Calculated properties

Calculations on one impact of a neutral 50 eV Ar atom on bare (100) face of Si0.5Ge0.5 reconstructed into a p(2×2) pattern of tilted dimers (incidence along the surface normal, lateral distance 0.68 Å to the Ge atom 4.4 Å below the top and 1.25 Å to the Si atom 5.8 Å below the top, slab temperature 0 K, at peak projectile force) with r2SCAN molecular dynamics (remark: one trajectory, not a mean) yield a force on the projectile of 97.9 eV/Å, a distance from the projectile to the nearest Ge atom of 1.36 Å and a kinetic energy of the projectile of 7.21 eV. With r2SCAN molecular dynamics, we obtain for one impact of a neutral 15 eV Ar atom on rearranged amorphous Si3N4 with F and NH (along the normal, straight-in line passing 1.77 Å from H (z = +0.7 Å) and 1.30 Å from N (z = 0), z from the top, slab at 0 K, when the projectile feels its largest force) (remark: one trajectory, not a mean; a learned potential made the glass) a force on the projectile of 11.9 eV/Å, a distance from the projectile to the nearest N atom of 2.03 Å, a depth of the projectile (below the host's highest atom, negative above it) of -0.42 Å and a kinetic energy of the projectile of 3.26 eV.